| formula | case | theory | remark | ΔG of the product complex vs. separated reactants (25 °C) [kJ/mol] |
|---|---|---|---|---|
| the aqueous cleavage of the Ti-O bond of Ti(OSiH3)2(OH)-OSiH3 (a cluster model of a silicate of Ti) by HF | 3 further explicit waters, etchant at 1 mol/L, a path on which the metal first binds the new group | PBE0-D3(BJ)/SMD//B3LYP-D4 | this method missed its lab check; includes the metal's uptake of water; the metal may hold too few waters; forms with a further bridge, which can be much lower, were left out | 6.1 |
| aqueous Si-C bond breaking by two HF etchant molecules in the Si(OH)2F-CH3 cluster model of low-k carbon-doped oxide | 3 further explicit waters, etchant at 1 mol/L, its parts already together, associative path | LC-ωPBE-D3(BJ)/SMD//B3LYP-D4 | this method missed its lab check | -75.1 |
| aqueous Zr(OH)2F-OZr(OH)3 + HF + H3O⁺ reaction (Zr–O cleavage, ZrO2 cluster model) | 3 further explicit waters, etchant at 1 mol/L, its parts already together, a path on which the metal first binds the new group | r²SCAN-D4/SMD//B3LYP-D4 | this method missed its lab check; includes the metal's uptake of water; the metal may hold too few waters; forms with a further bridge, which can be much lower, were left out | -148.8 |
| the aqueous cleavage of the Si-N bond of SiF3-N(CH3)SiH3 (a cluster model of SiCN) by OH⁻ | 3 further explicit waters, etchant at 1 mol/L, associative path | DLPNO-CCSD(T)/CBS//B3LYP-D4 plus ωB97M-V/SMD solvation | this method missed its lab check | -95.5 |